Simulation summary

Q: What does SevenNet-0 (machine-learned potential) give for Ga4PAs2Sb [I-4]?
A: The C<sub>44</sub> is 27.71 GPa, the Poisson's ratio (Hill) is 0.317, the Vickers hardness (empirical model) is 3.506 GPa, the longitudinal sound velocity v<sub>l</sub> (polycrystalline) is 4.163 km/s, the transverse wave speed c<sub>T</sub> in a polycrystalline solid is 2.157 km/s and the Debye characteristic temperature from elastic data is 248.6 K.

Q: What does GFN1-xTB (tight binding) give for Al3PAs2 [P63mc]?
A: The C<sub>44</sub> is 24.91 GPa, the Poisson's ratio (Hill) is 0.303, the Vickers hardness (empirical model) is 4.688 GPa, the longitudinal sound velocity v<sub>l</sub> (polycrystalline) is 5.707 km/s, the transverse wave speed c<sub>T</sub> in a polycrystalline solid is 3.035 km/s and the Debye characteristic temperature from elastic data is 363.1 K.

Q: What does PET-MAD-S 1.6 (machine-learned potential) give for Nb4AuGaC2 [P-6m2]?
A: The C<sub>44</sub> is 84.90 GPa, the Poisson's ratio (Hill) is 0.314, the longitudinal sound velocity v<sub>l</sub> (polycrystalline) is 5.473 km/s, the transverse wave speed c<sub>T</sub> in a polycrystalline solid is 2.853 km/s and the Debye characteristic temperature from elastic data is 388.3 K.

Task: estimate the MACE-MPA-0 (machine-learned potential) result for NiRu<sub>2</sub>Ti [P4/mmm].
Answer: C<sub>44</sub> 126.3 GPa, Poisson's ratio (Hill) 0.332, longitudinal sound velocity v<sub>l</sub> (polycrystalline) 5.594 km/s, transverse wave speed c<sub>T</sub> in a polycrystalline solid 2.803 km/s and Debye characteristic temperature from elastic data 394.1 K

Q: What does HISS give for Co<sub>3</sub>RuZr<sub>2</sub> [R-3m]?
A: The C<sub>44</sub> is 39.68 GPa, the Poisson's ratio (Hill) is 0.385, the longitudinal sound velocity v<sub>l</sub> (polycrystalline) is 5.466 km/s, the transverse wave speed c<sub>T</sub> in a polycrystalline solid is 2.363 km/s and the Debye characteristic temperature from elastic data is 330.7 K.

Task: estimate the SevenNet-l3i5 (machine-learned potential) result for La<sub>4</sub>Ba<sub>3</sub>O<sub>9</sub> [R32].
Answer: C<sub>44</sub> 24.12 GPa, Poisson's ratio (Hill) 0.332, longitudinal sound velocity v<sub>l</sub> (polycrystalline) 4.747 km/s, transverse wave speed c<sub>T</sub> in a polycrystalline solid 2.383 km/s and Debye characteristic temperature from elastic data 292.5 K

Q: What does SevenNet-l3i5+D3(BJ) (machine-learned potential) give for ZnScRbCl<sub>6</sub> [P312]?
A: The C<sub>44</sub> is 8.70 GPa, the largest normal-mode wavenumber at the simulation cell's Brillouin-zone center is 310.1 cm^-1, the Poisson's ratio (Hill) is 0.335, the longitudinal sound velocity v<sub>l</sub> (polycrystalline) is 3.347 km/s, the transverse wave speed c<sub>T</sub> in a polycrystalline solid is 1.666 km/s and the Debye characteristic temperature from elastic data is 182.2 K.

Q: What does DFT-PBEsol give for ZnHg3S4 [R3m]?
A: The C<sub>44</sub> is 16.47 GPa, the Poisson's ratio (Hill) is 0.369, the longitudinal sound velocity v<sub>l</sub> (polycrystalline) is 3.537 km/s, the transverse wave speed c<sub>T</sub> in a polycrystalline solid is 1.611 km/s and the Debye characteristic temperature from elastic data is 188.1 K.

Task: estimate the PET-OMAD-S (machine-learned potential) result for ordered W<sub>0.5</sub>Mo<sub>2.5</sub>Nb [I4/mmm].
Answer: C<sub>44</sub> 68.84 GPa, Poisson's ratio (Hill) 0.340, longitudinal sound velocity v<sub>l</sub> (polycrystalline) 5.626 km/s, transverse wave speed c<sub>T</sub> in a polycrystalline solid 2.773 km/s and Debye characteristic temperature from elastic data 369.1 K

Task: estimate the PET-OMAD-S (machine-learned potential) result for InZnAuBa [R3m].
Answer: C<sub>44</sub> 12.52 GPa, Poisson's ratio (Hill) 0.349, longitudinal sound velocity v<sub>l</sub> (polycrystalline) 2.865 km/s, transverse wave speed c<sub>T</sub> in a polycrystalline solid 1.380 km/s and Debye characteristic temperature from elastic data 154.0 K

Task: estimate the SevenNet-l3i5 (machine-learned potential) result for ordered Ag<sub>2</sub>PdGa<sub>0.5</sub>Al<sub>0.5</sub> [P-6m2].
Answer: C<sub>44</sub> 24.50 GPa, Poisson's ratio (Hill) 0.390, longitudinal sound velocity v<sub>l</sub> (polycrystalline) 3.980 km/s, transverse wave speed c<sub>T</sub> in a polycrystalline solid 1.688 km/s and Debye characteristic temperature from elastic data 218.2 K

Q: What does PET-OMAD-S (machine-learned potential) give for ordered Ga<sub>0.6</sub>Al<sub>0.4</sub>As<sub>0.2</sub>Sb<sub>0.8</sub> [R3m]?
A: The C<sub>44</sub> is 25.24 GPa, the Poisson's ratio (Hill) is 0.268, the Vickers hardness (empirical model) is 4.287 GPa, the longitudinal sound velocity v<sub>l</sub> (polycrystalline) is 4.247 km/s, the transverse wave speed c<sub>T</sub> in a polycrystalline solid is 2.392 km/s and the Debye characteristic temperature from elastic data is 262.1 K.

Task: estimate the PET-OMAD-S (machine-learned potential) result for ZrN [P6<sub>3</sub>/mmc].
Answer: C<sub>44</sub> 138.3 GPa, Poisson's ratio (Hill) 0.236, longitudinal sound velocity v<sub>l</sub> (polycrystalline) 7.488 km/s, transverse wave speed c<sub>T</sub> in a polycrystalline solid 4.401 km/s and Debye characteristic temperature from elastic data 639.2 K
In experiments on ZrN (Fm-3m), the Poisson's ratio is 0.25 and the Debye temperature is 515 K (calorimetric).

Task: estimate the PET-OMat-S (machine-learned potential) result for Zr2TiNbN4 [P3m1].
Answer: C<sub>44</sub> 77.91 GPa, Poisson's ratio (Hill) 0.293, longitudinal sound velocity v<sub>l</sub> (polycrystalline) 7.630 km/s, transverse wave speed c<sub>T</sub> in a polycrystalline solid 4.127 km/s and Debye characteristic temperature from elastic data 613.0 K

Task: estimate the PET-OMat-S (machine-learned potential) result for AuLuTe2 [R-3m, rhombohedral].
Answer: C<sub>44</sub> 2.86 GPa and Poisson's ratio (Hill) 0.400

Task: estimate the SevenNet-l3i5 (machine-learned potential) result for Mo<sub>3</sub>NbCN<sub>3</sub> [P3m1].
Answer: C<sub>44</sub> 89.88 GPa, Poisson's ratio (Hill) 0.347, longitudinal sound velocity v<sub>l</sub> (polycrystalline) 7.649 km/s, transverse wave speed c<sub>T</sub> in a polycrystalline solid 3.706 km/s and Debye characteristic temperature from elastic data 565.2 K

Q: What does DFT-PBEsol give for ZnAu<sub>2</sub>SiTe<sub>4</sub> [I-42m]?
A: The C<sub>44</sub> is 26.75 GPa, the Poisson's ratio (Hill) is 0.357, the longitudinal sound velocity v<sub>l</sub> (polycrystalline) is 3.343 km/s, the transverse wave speed c<sub>T</sub> in a polycrystalline solid is 1.575 km/s and the Debye characteristic temperature from elastic data is 172.2 K.

Task: estimate the PET-OMAD-S (machine-learned potential) result for Mg<sub>2</sub>Li<sub>2</sub>Sr<sub>3</sub>P<sub>4</sub> [P-3m1].
Answer: C<sub>44</sub> 41.60 GPa, Poisson's ratio (Hill) 0.194, longitudinal sound velocity v<sub>l</sub> (polycrystalline) 5.635 km/s, transverse wave speed c<sub>T</sub> in a polycrystalline solid 3.471 km/s and Debye characteristic temperature from elastic data 406.6 K

Q: What does MACE-MPA-0+D3(BJ) (machine-learned potential) give for MgLi<sub>2</sub>Sr<sub>2</sub>O<sub>2</sub>Se<sub>2</sub> [I4/mmm]?
A: The C<sub>44</sub> is 47.78 GPa, the Poisson's ratio (Hill) is 0.187, the longitudinal sound velocity v<sub>l</sub> (polycrystalline) is 5.523 km/s, the transverse wave speed c<sub>T</sub> in a polycrystalline solid is 3.427 km/s and the Debye characteristic temperature from elastic data is 438.5 K.

Task: estimate the MACE-MPA-0 (machine-learned potential) result for Ag<sub>2</sub>CaSe<sub>2</sub> [P-3m1].
Answer: C<sub>44</sub> 20.82 GPa, Poisson's ratio (Hill) 0.320, longitudinal sound velocity v<sub>l</sub> (polycrystalline) 3.632 km/s, transverse wave speed c<sub>T</sub> in a polycrystalline solid 1.867 km/s and Debye characteristic temperature from elastic data 216.8 K

Task: estimate the MACE-MPA-0 (machine-learned potential) result for Ru2ZnB2 [P4/mbm, tetragonal] (remark: doubtful: the cell is unstable against strain in DFT).
Answer: C<sub>44</sub> 116.0 GPa, Poisson's ratio (Hill) 0.341, longitudinal sound velocity v<sub>l</sub> (polycrystalline) 6.854 km/s, transverse wave speed c<sub>T</sub> in a polycrystalline solid 3.365 km/s and Debye characteristic temperature from elastic data 519.2 K

Q: What does PET-MAD-S 1.6 (machine-learned potential) give for InAl2PAs2 [I-4m2]?
A: The C<sub>44</sub> is 48.04 GPa, the Poisson's ratio (Hill) is 0.267, the Vickers hardness (empirical model) is 5.576 GPa, the longitudinal sound velocity v<sub>l</sub> (polycrystalline) is 5.340 km/s, the transverse wave speed c<sub>T</sub> in a polycrystalline solid is 3.012 km/s and the Debye characteristic temperature from elastic data is 346.9 K.

Task: estimate the DFT-PBEsol result for ordered Mg<sub>0.2</sub>Hg<sub>0.8</sub>Te [R3m].
Answer: C<sub>44</sub> 11.37 GPa, Poisson's ratio (Hill) 0.352, longitudinal sound velocity v<sub>l</sub> (polycrystalline) 2.866 km/s, transverse wave speed c<sub>T</sub> in a polycrystalline solid 1.368 km/s and Debye characteristic temperature from elastic data 141.0 K

Q: What does DFT-PBEsol give for LiMgPtBi [F-43m]?
A: The C<sub>44</sub> is 38.57 GPa, the Poisson's ratio (Hill) is 0.370, the longitudinal sound velocity v<sub>l</sub> (polycrystalline) is 3.379 km/s, the transverse wave speed c<sub>T</sub> in a polycrystalline solid is 1.535 km/s and the Debye characteristic temperature from elastic data is 196.0 K.